DFT results

With r2SCAN ΔSCF on r2SCAN+rVV10 geometries, we obtain for an O atom (in C3H9O3Si; bonded to C and Si; accepting an H bond from O) of the adsorbed product of the step O-H* + SiPh(OMe)3 → O-Si(OMe)3* + C6H6 on non-crystalline SiO2 carrying 4.1 OH per nm² of surface (θ = 0.69 nm⁻²) (remark: its lab check passed, but had no case like this; one small patch, and a learned potential made the glass; the surface is metastable, as it has a lower form; the product may have lower forms) a core-level O 1s binding energy (from the vacuum level of the adsorbate-free surface, calibrated to one measured line) of 538.53 eV, a core-level O 1s binding-energy shift (relative to the substrate's own line) of 0.33 eV, an initial-state part of the O 1s shift (relative to the substrate's own line) of 0.13 eV and a final-state (screening) part of the O 1s shift (relative to the substrate's own line) of 0.20 eV.